Calculated properties

Crystal; Symmetry; Theory; Volume [Å^3/atom]
Zn₅Cd₃Te₈; R3m, #160; r2SCAN meta-GGA; 31.0